Calculations on an H atom (of a hydroxyl; nearest O at 0.976 and 3.00 Å; its O has Zn at 1.98 Å (which has 4 O), Zn at 2.10 Å (3 O), In at 2.44 Å (5 O); H at 1.71 Å) at two interstitial H from a split H2 (charge 0; as one H on metal and a hydroxyl; the metals nearest to either H are In at 1.7 Å, Zn at 2.4 Å, Zn at 2.4 Å, In at 2.8 Å and Zn at 3.4 Å) in InGaZnO$_4$ (amorphous, low density, 4.75 g/cm³) with HSE06 on r2SCAN geometries (remark: such values missed their lab check, which had only other elements; a learned potential made the glass; the structure isn't a minimum in HSE06) yield a quadrupole coupling C_Q of ²H of 0.271 MHz and a field-gradient asymmetry η of 0.04.

With HSE06 on r2SCAN geometries, we obtain for an H atom (neighbours In at 1.85 Å (which has 5 O), In at 1.94 Å (6 O); nearest O at 2.44 and 2.57 Å) at interstitial H (charge -1; as H on metal; nearest metals In at 1.9 Å, In at 1.9 Å, Ga at 2.6 Å, In at 3.2 Å and Ga at 3.3 Å) in amorphous ternary oxide containing indium and gallium in a mole ratio of 2 to 1 (remark: such values missed their lab check, which had only other elements; a learned potential made the glass; usually not the lowest form at this charge; includes a lasting rearrangement of the glass) a quadrupole coupling C_Q of ²H of 0.076 MHz and a field-gradient asymmetry η of 0.07.

With LAK on r2SCAN geometries, we obtain for an H atom (of a hydroxyl; nearest O at 0.963 and 2.61 Å; its O has Ga at 1.89 Å (which has 5 O)) at interstitial H (charge -1; as a hydroxyl; nearest metals Ga at 2.4 Å, Zn at 2.7 Å, Ga at 2.8 Å, Ga at 3.0 Å and Ga at 3.0 Å) in amorphous Ga-Zn oxide (Ga:Zn = 2:1) (remark: such values missed their lab check, which had only other elements; a learned potential made the glass; metals trap two of the electrons) a quadrupole coupling C_Q of ²H of 0.313 MHz and a field-gradient asymmetry η of 0.05.

Calculations on an H atom (neighbours Ga at 1.57 Å (which has 3 O), Zn at 1.93 Å (4 O); nearest O at 2.50 and 2.62 Å; H at 2.03 Å) at an O vacancy holding two H (charge 0; as two H on metals; the missing O was bonded to 2 Ga and 2 Zn; nearest metals Zn at 1.9 Å, Ga at 2.0 Å, Ga at 2.1 Å, Zn at 2.4 Å and Zn at 3.4 Å) in In-Ga-Zn oxide (amorphous, 1:3:2 metal atomic ratio) with LAK on r2SCAN geometries (remark: such values missed their lab check, which had only other elements; a learned potential made the glass) yield a quadrupole coupling C_Q of ²H of 0.090 MHz and a field-gradient asymmetry η of 0.10.

Calculations on an H atom (neighbours In at 1.80 Å (which has 4 O), In at 2.12 Å (5 O); nearest O at 2.48 and 2.56 Å) at an O vacancy holding one H (charge +1; as H on metal; the missing O was bonded to 3 In and 1 Zn; nearest metals In at 2.3 Å, In at 2.4 Å, In at 2.4 Å, Zn at 2.7 Å and In at 2.9 Å) in amorphous ternary oxide containing indium and zinc in a mole ratio of 2 to 1 with r2SCAN meta-GGA (remark: such values missed their lab check, which had only other elements; a learned potential made the glass; the structure isn't a minimum in HSE06; includes a lasting rearrangement of the glass) yield a quadrupole coupling C_Q of ²H of 0.044 MHz and a field-gradient asymmetry η of 0.60.

With r2SCAN meta-GGA, we obtain for an H atom (neighbours Zn at 1.77 Å (which has 3 O), Zn at 1.79 Å (3 O), Zn at 1.89 Å (3 O); nearest O at 2.66 and 2.83 Å) at an O vacancy holding one H (charge +1; as H on metal; the missing O was bonded to 4 Zn; nearest metals Zn at 1.9 Å, Zn at 1.9 Å, Zn at 2.1 Å, Zn at 2.6 Å and Zn at 3.2 Å) in amorphous In-Zn oxide (In:Zn = 1:5) (remark: such values missed their lab check, which had only other elements; a learned potential made the glass; the sign means little, as η is near 1) a quadrupole coupling C_Q of ²H of -0.033 MHz and a field-gradient asymmetry η of 0.96.

With LAK on r2SCAN geometries, we obtain for an H atom (of a hydroxyl; nearest O at 0.991 and 1.85 Å; its O has In at 2.14 Å (which has 5 O), In at 2.30 Å (5 O), In at 2.34 Å (5 O)) at an O vacancy holding two H (charge +2; as one H on metal and a hydroxyl; the missing O was bonded to 4 In; nearest metals In at 2.1 Å, In at 2.3 Å, In at 2.5 Å, In at 2.6 Å and Ga at 3.3 Å) in In-Ga-Zn oxide (amorphous, 4:1:1 metal atomic ratio) (remark: such values missed their lab check, which had only other elements; a learned potential made the glass) a quadrupole coupling C_Q of ²H of 0.217 MHz and a field-gradient asymmetry η of 0.07.

With r2SCAN meta-GGA, we obtain for an H atom (neighbours Ga at 1.65 Å (which has 4 O), Zn at 1.72 Å (3 O); nearest O at 2.53 and 2.58 Å) at an O vacancy with one H 2.0 Å away (charge -1; as H on metal; the missing O was bonded to 1 In and 2 Ga; the metals nearest to the vacant site are In at 1.5 Å, Ga at 2.0 Å, Ga at 2.6 Å, Zn at 3.3 Å and Ga at 3.4 Å) in In-Ga-Zn oxide (amorphous, 2:3:1 metal atomic ratio) (remark: such values missed their lab check, which had only other elements; a learned potential made the glass; it may ionize in a larger cell; metals trap two of the electrons, and in HSE06 such forms are almost never as stable as charge +1) a quadrupole coupling C_Q of ²H of 0.084 MHz and a field-gradient asymmetry η of 0.15.

With LAK on r2SCAN geometries, we obtain for an H atom (of a hydroxyl; nearest O at 0.990 and 1.79 Å; its O has Zn at 2.00 Å (which has 5 O), In at 2.24 Å (6 O), In at 2.32 Å (6 O)) at interstitial H (charge +1; as a hydroxyl; nearest metals Zn at 2.5 Å, In at 2.8 Å, In at 2.9 Å, In at 3.0 Å and In at 3.0 Å) in In-Ga-Zn oxide (amorphous, 10:1:1 metal atomic ratio) (remark: such values missed their lab check, which had only other elements; a learned potential made the glass; the structure isn't a minimum in HSE06; includes a lasting rearrangement of the glass) a quadrupole coupling C_Q of ²H of 0.218 MHz and a field-gradient asymmetry η of 0.04.

Calculations on an H atom (neighbours Zn at 1.66 Å (which has 4 O), Zn at 1.67 Å (3 O); nearest O at 2.50 and 2.58 Å) at an O vacancy holding one H (charge +1; as H on metal; the missing O was bonded to 5 Zn; nearest metals Zn at 1.9 Å, Zn at 2.0 Å, Zn at 2.1 Å, Zn at 2.4 Å and Zn at 2.5 Å) in amorphous In-Zn oxide (In:Zn = 1:2) with HSE06 on r2SCAN geometries (remark: such values missed their lab check, which had only other elements; a learned potential made the glass) yield a quadrupole coupling C_Q of ²H of 0.065 MHz and a field-gradient asymmetry η of 0.41.

Calculations on an H atom (neighbours Zn at 1.70 Å (which has 3 O), Zn at 1.71 Å (3 O); nearest O at 2.88 and 2.88 Å) at an O vacancy holding two H (charge 0; as two H on metals; the missing O was bonded to 1 Ga and 3 Zn; nearest metals Ga at 1.8 Å, Zn at 2.0 Å, Zn at 2.7 Å, Zn at 2.8 Å and Zn at 3.1 Å) in amorphous ternary oxide containing gallium and zinc in a mole ratio of 1 to 5 with LAK on r2SCAN geometries (remark: such values missed their lab check, which had only other elements; a learned potential made the glass) yield a quadrupole coupling C_Q of ²H of 0.053 MHz and a field-gradient asymmetry η of 0.50.

Calculations on an H atom (of a hydroxyl; nearest O at 1.011 and 1.56 Å; its O has Ga at 1.90 Å (which has 4 O), Zn at 2.04 Å (4 O), Zn at 2.26 Å (5 O)) at interstitial H (charge +1; as a hydroxyl; nearest metals Zn at 2.3 Å, Zn at 2.5 Å, Ga at 2.6 Å, Zn at 2.8 Å and Zn at 2.9 Å) in amorphous Ga-Zn oxide (Ga:Zn = 1:2) with r2SCAN meta-GGA (remark: such values missed their lab check, which had only other elements; a learned potential made the glass) yield a quadrupole coupling C_Q of ²H of 0.166 MHz and a field-gradient asymmetry η of 0.05.

Calculations on an H atom (of a hydroxyl; nearest O at 0.977 and 1.93 Å; its O has In at 2.19 Å (which has 6 O), In at 2.26 Å (7 O), In at 2.26 Å (5 O)) at interstitial H (charge -1; as a hydroxyl; nearest metals In at 2.4 Å, Ga at 2.6 Å, In at 2.6 Å, In at 2.7 Å and In at 2.8 Å) in amorphous ternary oxide containing indium and gallium in a mole ratio of 3 to 1 with r2SCAN meta-GGA (remark: such values missed their lab check, which had only other elements; a learned potential made the glass; it may ionize in a larger cell; metals trap two of the electrons, and in HSE06 such forms are almost never as stable as charge +1) yield a quadrupole coupling C_Q of ²H of 0.257 MHz and a field-gradient asymmetry η of 0.04.

With HSE06 on r2SCAN geometries, we obtain for an H atom (neighbours Zn at 1.65 Å (which has 4 O), Zn at 1.70 Å (3 O); nearest O at 2.32 and 2.54 Å) at interstitial H (charge -1; as H on metal; nearest metals Zn at 1.7 Å, Zn at 1.7 Å, Ga at 2.9 Å, Zn at 3.1 Å and Ga at 3.4 Å) in In-Ga-Zn oxide (amorphous, 1:3:6 metal atomic ratio) (remark: such values missed their lab check, which had only other elements; a learned potential made the glass; usually not the lowest form at this charge; the sign means little, as η is near 1) a quadrupole coupling C_Q of ²H of 0.044 MHz and a field-gradient asymmetry η of 0.95.

Calculations on an H atom (neighbours In at 1.97 Å (which has 5 O), In at 2.05 Å (5 O); nearest O at 2.55 and 2.66 Å) at an O vacancy holding one H (charge +1; as H on metal; the missing O was bonded to 3 In; nearest metals In at 2.0 Å, In at 2.1 Å, In at 2.3 Å, Zn at 2.8 Å and Ga at 3.3 Å) in In-Ga-Zn oxide (amorphous, 3:1:1 metal atomic ratio) with r2SCAN meta-GGA (remark: such values missed their lab check, which had only other elements; a learned potential made the glass; includes a lasting rearrangement of the glass) yield a quadrupole coupling C_Q of ²H of 0.048 MHz and a field-gradient asymmetry η of 0.06.

Calculations on an H atom (neighbours Ga at 1.71 Å (which has 4 O), In at 2.04 Å (5 O), In at 2.34 Å (5 O); nearest O at 2.40 and 2.41 Å) at an O vacancy holding one H (charge +1; as H on metal; the missing O was bonded to 3 In and 1 Ga; nearest metals Ga at 1.9 Å, In at 2.1 Å, In at 2.3 Å, In at 2.7 Å and In at 3.6 Å) in amorphous ternary oxide containing indium and gallium in a mole ratio of 1 to 2 with r2SCAN meta-GGA (remark: such values missed their lab check, which had only other elements; a learned potential made the glass) yield a quadrupole coupling C_Q of ²H of 0.043 MHz and a field-gradient asymmetry η of 0.67.

Calculations on an H atom (of a hydroxyl; nearest O at 0.969 and 2.11 Å; its O has Zn at 2.04 Å (which has 4 O), In at 2.25 Å (6 O), In at 2.37 Å (6 O)) at interstitial H (charge +1; as a hydroxyl; nearest metals Zn at 2.3 Å, Zn at 2.3 Å, In at 2.5 Å, In at 2.6 Å and In at 2.7 Å) in amorphous ternary oxide containing indium and zinc in a mole ratio of 5 to 1 with r2SCAN meta-GGA (remark: such values missed their lab check, which had only other elements; a learned potential made the glass) yield a quadrupole coupling C_Q of ²H of 0.289 MHz and a field-gradient asymmetry η of 0.05.

With HSE06 on r2SCAN geometries, we obtain for an H atom (neighbours Zn at 1.68 Å (which has 3 O), Zn at 1.81 Å (3 O); nearest O at 2.58 and 2.72 Å) at interstitial H (charge -1; as H on metal; nearest metals Zn at 1.7 Å, Zn at 1.8 Å, Zn at 2.8 Å, Zn at 3.0 Å and In at 3.0 Å) in In-Ga-Zn oxide (amorphous, 1:1:2 metal atomic ratio) (remark: such values missed their lab check, which had only other elements; a learned potential made the glass; usually not the lowest form at this charge) a quadrupole coupling C_Q of ²H of -0.037 MHz and a field-gradient asymmetry η of 0.88.

With LAK on r2SCAN geometries, we obtain for an H atom (neighbours Ga at 1.59 Å (which has 3 O), Ga at 1.74 Å (4 O); nearest O at 2.32 and 2.47 Å) at an O vacancy with two H 2.7 and 4.2 Å away (charge +2; as one H on metal and a hydroxyl; the missing O was bonded to 3 Ga; the metals nearest to the vacant site are Ga at 2.0 Å, Ga at 2.1 Å, Ga at 2.4 Å, Ga at 2.8 Å and Ga at 3.4 Å) in amorphous ternary oxide containing gallium and zinc in a mole ratio of 5 to 1 (remark: such values missed their lab check, which had only other elements; a learned potential made the glass) a quadrupole coupling C_Q of ²H of 0.108 MHz and a field-gradient asymmetry η of 0.18.

With HSE06 on r2SCAN geometries, we obtain for an H atom (neighbours In at 1.70 Å (which has 4 O), Zn at 1.81 Å (5 O), In at 2.41 Å (4 O); nearest O at 2.17 and 2.50 Å) at an O vacancy with one H 2.3 Å away (charge -1; as H on metal; the missing O was bonded to 3 In and 1 Ga; the metals nearest to the vacant site are Ga at 1.8 Å, In at 2.1 Å, In at 2.3 Å, In at 2.7 Å and Zn at 3.0 Å) in amorphous In-Ga-Zn oxide (In:Ga:Zn = 3:1:2) (remark: such values missed their lab check, which had only other elements; a learned potential made the glass; the structure isn't a minimum in HSE06; it may ionize in a larger cell; metals trap two of the electrons, and in HSE06 such forms are almost never as stable as charge +1) a quadrupole coupling C_Q of ²H of 0.085 MHz and a field-gradient asymmetry η of 0.29.

Calculations on an H atom (neighbours Ga at 1.57 Å (which has 4 O); nearest O at 2.52 and 2.61 Å) at an O vacancy with one H 2.6 Å away (charge -1; as H on metal; the missing O was bonded to 1 In and 2 Ga; the metals nearest to the vacant site are Ga at 1.4 Å, In at 1.9 Å, Ga at 2.1 Å, Zn at 3.1 Å and Ga at 3.4 Å) in In-Ga-Zn oxide (amorphous, 1:4:1 metal atomic ratio) with HSE06 on r2SCAN geometries (remark: such values missed their lab check, which had only other elements; a learned potential made the glass; metals trap two of the electrons, and in HSE06 such forms are almost never as stable as charge +1) yield a quadrupole coupling C_Q of ²H of 0.070 MHz and a field-gradient asymmetry η of 0.12.

Calculations on an H atom (of a hydroxyl; nearest O at 1.011 and 1.63 Å; its O has Ga at 1.95 Å (which has 5 O), In at 2.15 Å (6 O)) at interstitial H (charge -1; as a hydroxyl; nearest metals Ga at 2.3 Å, In at 2.7 Å, Zn at 2.7 Å, In at 2.9 Å and In at 3.0 Å) in In-Ga-Zn oxide (amorphous, 2:1:3 metal atomic ratio) with LAK on r2SCAN geometries (remark: such values missed their lab check, which had only other elements; a learned potential made the glass; the structure isn't a minimum in HSE06; it may ionize in a larger cell; metals trap two of the electrons, and in HSE06 such forms are almost never as stable as charge +1) yield a quadrupole coupling C_Q of ²H of 0.164 MHz and a field-gradient asymmetry η of 0.12.

With r2SCAN meta-GGA, we obtain for an H atom (neighbours Zn at 1.66 Å (which has 3 O), Ga at 1.74 Å (4 O); nearest O at 2.50 and 2.58 Å) at an O vacancy holding one H (charge -1; as H on metal; the missing O was bonded to 1 In, 1 Ga and 1 Zn; nearest metals In at 1.9 Å, Ga at 2.0 Å, Zn at 2.4 Å, In at 2.5 Å and Ga at 3.0 Å) in In-Ga-Zn oxide (amorphous, 3:2:1 metal atomic ratio) (remark: such values missed their lab check, which had only other elements; a learned potential made the glass; it may ionize in a larger cell; metals trap two of the electrons, and in HSE06 such forms are almost never as stable as charge +1; includes a lasting rearrangement of the glass) a quadrupole coupling C_Q of ²H of 0.051 MHz and a field-gradient asymmetry η of 0.60.

With HSE06 on r2SCAN geometries, we obtain for an H atom (of a hydroxyl; nearest O at 1.018 and 1.58 Å; its O has Ga at 1.89 Å (which has 4 O), Ga at 1.90 Å (4 O)) at interstitial H (charge +1; as a hydroxyl; nearest metals Ga at 2.3 Å, Ga at 2.5 Å, Ga at 2.6 Å, Ga at 3.0 Å and Ga at 3.2 Å) in amorphous In-Ga oxide (In:Ga = 1:5) (remark: such values missed their lab check, which had only other elements; a learned potential made the glass) a quadrupole coupling C_Q of ²H of 0.156 MHz and a field-gradient asymmetry η of 0.17.

With LAK on r2SCAN geometries, we obtain for an H atom (of a hydroxyl; nearest O at 0.969 and 2.42 Å; its O has Zn at 1.91 Å (which has 4 O), Zn at 1.99 Å (3 O)) at interstitial H (charge -1; as a hydroxyl; nearest metals Zn at 2.5 Å, Zn at 2.6 Å, Zn at 3.0 Å, Ga at 3.0 Å and Zn at 3.2 Å) in amorphous Ga-Zn oxide (Ga:Zn = 1:1) (remark: such values missed their lab check, which had only other elements; a learned potential made the glass; metals trap two of the electrons) a quadrupole coupling C_Q of ²H of 0.294 MHz and a field-gradient asymmetry η of 0.04.

Calculations on an H atom (neighbours Ga at 1.57 Å (which has 4 O); nearest O at 2.50 and 2.64 Å) at interstitial H (charge -1; as H on metal; nearest metals Ga at 1.6 Å, Ga at 2.5 Å, Ga at 3.0 Å, Ga at 3.2 Å and Ga at 3.3 Å) in amorphous-phase Ga$_2$O$_3$ with r2SCAN meta-GGA (remark: such values missed their lab check, which had only other elements; a learned potential made the glass; usually not the lowest form at this charge; includes a lasting rearrangement of the glass) yield a quadrupole coupling C_Q of ²H of 0.073 MHz and a field-gradient asymmetry η of 0.02.

With r2SCAN meta-GGA, we obtain for an H atom (neighbours In at 1.80 Å (which has 5 O); nearest O at 2.74 and 2.76 Å) at interstitial H (charge -1; as H on metal; nearest metals In at 1.8 Å, In at 2.7 Å, Zn at 2.9 Å, In at 2.9 Å and Zn at 3.5 Å) in amorphous ternary oxide containing indium and zinc in a mole ratio of 1 to 1 (remark: such values missed their lab check, which had only other elements; a learned potential made the glass; the structure isn't a minimum in HSE06; usually not the lowest form at this charge) a quadrupole coupling C_Q of ²H of 0.049 MHz and a field-gradient asymmetry η of 0.02.

Calculations on an H atom (neighbours Ga at 1.59 Å (which has 4 O), Zn at 1.93 Å (3 O); nearest O at 2.69 and 2.77 Å) at an O vacancy holding one H (charge -1; as H on metal; the missing O was bonded to 1 In, 1 Ga and 1 Zn; nearest metals In at 1.6 Å, Zn at 1.9 Å, Ga at 2.1 Å, Ga at 3.1 Å and Ga at 3.3 Å) in In-Ga-Zn oxide (amorphous, 1:2:1 metal atomic ratio) with LAK on r2SCAN geometries (remark: such values missed their lab check, which had only other elements; a learned potential made the glass; it may ionize in a larger cell; metals trap two of the electrons, and in HSE06 such forms are almost never as stable as charge +1; includes a lasting rearrangement of the glass) yield a quadrupole coupling C_Q of ²H of 0.076 MHz and a field-gradient asymmetry η of 0.17.

With HSE06 on r2SCAN geometries, we obtain for an H atom (of a hydroxyl; nearest O at 0.988 and 1.70 Å; its O has Zn at 2.04 Å (which has 4 O), Ga at 2.07 Å (5 O), Zn at 2.31 Å (4 O)) at interstitial H (charge -1; as a hydroxyl; nearest metals Zn at 2.4 Å, Ga at 2.6 Å, Zn at 2.6 Å, Ga at 2.7 Å and Zn at 2.8 Å) in amorphous In-Ga-Zn oxide (In:Ga:Zn = 1:1:4) (remark: such values missed their lab check, which had only other elements; a learned potential made the glass; the structure isn't a minimum in HSE06; it may ionize in a larger cell; metals trap two of the electrons, and in HSE06 such forms are almost never as stable as charge +1; includes a lasting rearrangement of the glass) a quadrupole coupling C_Q of ²H of 0.220 MHz and a field-gradient asymmetry η of 0.06.

Calculations on an H atom (of a hydroxyl; nearest O at 0.968 and 2.50 Å; its O has Zn at 2.00 Å (which has 4 O), Zn at 2.01 Å (4 O), Zn at 2.07 Å (5 O)) at an O vacancy holding two H (charge +2; as one H on metal and a hydroxyl; the missing O was bonded to 3 In and 1 Zn; nearest metals Zn at 1.7 Å, In at 2.0 Å, In at 2.6 Å, In at 3.0 Å and In at 3.6 Å) in amorphous ternary oxide containing indium and zinc in a mole ratio of 1 to 3 with HSE06 on r2SCAN geometries (remark: such values missed their lab check, which had only other elements; a learned potential made the glass) yield a quadrupole coupling C_Q of ²H of 0.297 MHz and a field-gradient asymmetry η of 0.01.

Calculations on an H atom (of a hydroxyl; nearest O at 1.032 and 1.50 Å; its O has In at 2.18 Å (which has 5 O), In at 2.26 Å (6 O), In at 2.26 Å (6 O)) at interstitial H (charge +1; as a hydroxyl; nearest metals In at 2.4 Å, Zn at 2.5 Å, In at 2.6 Å, In at 2.7 Å and In at 3.0 Å) in amorphous In-Ga-Zn oxide (In:Ga:Zn = 5:1:6) with r2SCAN meta-GGA (remark: such values missed their lab check, which had only other elements; a learned potential made the glass) yield a quadrupole coupling C_Q of ²H of 0.128 MHz and a field-gradient asymmetry η of 0.14.